formula & symmetry & system & method & remark & result \\
\hline
NaTl2AlF6 & Fm-3m & (110) surface, 11.7 Å film & HSEsol+SOC & - & electron affinity χ 2.56 eV \\
Y2ScN3 & Immm & (010) surface, 4.8 Å film & HSE06 & - & average nearest-neighbour interatomic distance 2.207 angstrom; distance between the top and bottom atomic planes of the slab 2.432 angstrom; minimum nearest-neighbour distance 2.100 angstrom \\
intermetallic MgRh2Al & P4/mmm, #123 & neutral point defect Al_{Mg}, 32-atom cell & HSE06 & - & average DOS within approximately ±0.4 eV of the Fermi level 0.226 states/eV per atom \\
Cu2ZnSnSe3Te & Cm, #8 & point defect As_{Te}, 1 in 4 & r²SCAN & - & ΔE_sub 0.55 eV \\
CuC2NH2Br & P-1, #2 & 2D form, 1 layer & PBEsol & - & ionization potential (IP) 4.40 eV \\
Sr2AgBi & Fm-3m & (110) surface, 5.6 Å film & HSE12s & - & ionization potential (IP) 2.94 eV \\
K2ScRuO6 & Fm-3m & Rb substituting for K, 1 in 8 & mBEEF & doubtful: it includes the strain energy of another functional's geometry & ΔE_sub 0.42 eV \\
CdGaNO & Pca21 & - & HISS & - & calculated minimum direct band gap 2.338 eV; harmonic average of the effective mass of holes over crystal directions 0.540 mₑ \\
Sc6As2S & C2/m & (110) surface, 7.0 Å film & PBEsol & - & specific surface energy 1.54 J m-2 \\
vanadium manganese cobalt silicide (V2Mn3CoSi2) & R3m, #160 & (11-20) slab, 9.9 Å film & PBEsol & doubtful & average DOS within approximately ±0.2 eV of the Fermi level 0.678 states/eV per atom; spin polarisation near the Fermi level -28.71 %; maximum atom-resolved spin moment 1.836 Bohr magnetons \\
KTaO3 (potassium tantalum oxide) & R-3, #148 & (11-20) slab, 10.9 Å film & rev-vdW-DF2 & - & ionization potential (IP) 6.55 eV \\
Rh2Pt5 & C2/m & (100) surface, 8.6 Å film & r²SCAN & - & electron work function 5.00 eV \\
vanadium tin oxide (VSnO4) & I4_1md, #109 & (110) slab, 4.6 Å film & GAM & doubtful: it includes the strain energy of another functional's geometry & specific surface energy 0.56 J m-2 \\
lanthanum nickel phosphide (La2Ni4P3) & I-4m2, #119 & - & HSE06 & - & calculated bandgap 0.00 eV \\
Mo2P3As(010) surface & Cm, #8 & 4.7 Å film & r²SCAN & - & calculated bandgap 0.00 eV \\
strontium silver copper arsenide (Sr2AgCuAs2) & Amm2, #38 & - & PET-OMat-S (machine-learned potential) & - & mean atomic volume 24.3 A^3/atom \\
H2FePO5 & C2/c, #15 & - & TASK & not the ground state & maximum atom-resolved spin moment 4.306 Bohr magnetons \\
magnesium lead tin telluride (MgPb2SnTe4) & P2/m, #10 & neutral point defect Li_{i}, 32-atom cell, from the pure elements & PBEsol & - & E_f -0.26 eV \\
BaGa & R-3m & neutral Ga interstitial, 28-atom cell & PBEsol & - & calculated gap between the highest occupied and lowest unoccupied levels 0.000 eV \\
calcium magnesium antimonide (CaMgSb) & I4/mmm, #139 & point defect Hf_{Ca}, 1 in 18 & HSE06 & - & average DOS within approximately ±0.4 eV of the Fermi level 0.176 states/eV per atom \\
intermetallic PtIn2 & Fm-3m, #225 & point defect Sb_{Pt}, 1 in 8 & r²SCAN & - & unit cell dimension a 6.490 angstrom; average distance from the impurity site to the 8 nearest atoms 3.042 angstrom; relative change in volume per atom 3.724 % \\
intermetallic NiAu4 & I4/m, #87 & - & MACE-MPA-0 (machine-learned potential) & - & bulk modulus B 142 GPa \\
BaVF6 & R-3 & - & r²SCAN & doubtful & electron effective mass m* 7.70 mₑ \\
titanium zinc nitride (Ti4ZnN3) & P6_3/mmc, #194 & point defect C_{N} (site 2 of 2), 5.56% C & r²SCAN & - & unit cell dimension a 2.996 angstrom; lattice parameter c 23.17 angstrom; average distance from the impurity site to the 6 nearest atoms 2.089 angstrom; relative change in volume per atom 0.387 % \\